Simulation summary

Formula & Method & Remark & Result \\
\hline
P21/m ZrTe3(001) on Pnma ScAlO3(100) & r2SCAN+rVV10 with HSE06 band edges & this method failed a lab check: a barrier's change between two metals on one substrate & n-type Schottky barrier 4.08 eV; p-type Schottky barrier 2.45 eV \\
δ-NbN(100)/Zn2SnO4(001) [spinel (100)] interface & r2SCAN+rVV10 & this method failed a lab check: work of separation & interface separation energy 2.53 J/m² \\
MnSi3 on top of a-ZrO2 & r2SCAN with HSE06 band edges & a learned potential made the glass; doubtful & p-type Schottky barrier 3.939 eV \\
InGaN2(010) [wurtzite (10-10)]/SnNb2O6(100) heterointerface & r2SCAN+rVV10 with HSE06 band edges & - & valence band offset (InGaN2 relative to SnNb2O6) 0.10 eV; conduction band offset (InGaN2 relative to SnNb2O6) -0.79 eV \\
WN(10-10)/trigonal La2O3(0001) stack & r2SCAN+rVV10 with HSE06 band edges & this method failed a lab check: a barrier's change between two metals on one substrate & n-type Schottky barrier 2.79 eV; p-type Schottky barrier 2.48 eV \\
In0.375Al0.625Sb/MgSe0.125Te0.875 heterostructure, coherently strained to (110)-oriented In0.375Al0.625Sb & HSE06 with spin–orbit coupling & this method failed a lab check: barrier for electrons & conduction band offset (MgSe0.125Te0.875 relative to In0.375Al0.625Sb) 0.260 eV \\
a-Be0.7La0.3O1.15 in contact with 4H-SiC & dielectric-dependent PBE0 & a learned potential made the glass & theoretical Eg of the dielectric 6.578 eV \\
crystalline NbZrN2 on top of a-HfO2, with 2 interfacial O atoms per nm² & r2SCAN with HSE06 band edges & a learned potential made the glass; doubtful & p-type Schottky barrier 3.727 eV \\
AlGaSb2(110) covered by Eu & r2SCAN & - & specific interfacial energy -2.46 J/m² \\
Ni(001) on La-ended La2SiO5(010) (X1 oxyorthosilicate structure) & r2SCAN+rVV10 & this method failed a lab check: a work of adhesion's change between two substrates & work of interfacial separation per unit area 1.29 J/m²; work of adhesion (capped at twice the metal surface energy) 1.29 J/m²; contact angle (CA) 124 degrees \\
Ag(001) coating on ilmenite-type MgTiO3(0001) & r2SCAN+rVV10 & this method failed a lab check: a work of adhesion's change between two substrates & work of interfacial separation per unit area 0.75 J/m²; work of adhesion (capped at twice the metal surface energy) 0.75 J/m²; contact angle (CA) 115 degrees \\
4H-SiC(0001) covered by Nb6C5 & r2SCAN with HSE06 band edges & this method failed its lab check & n-type Schottky barrier 0.48 eV; p-type Schottky barrier 2.65 eV \\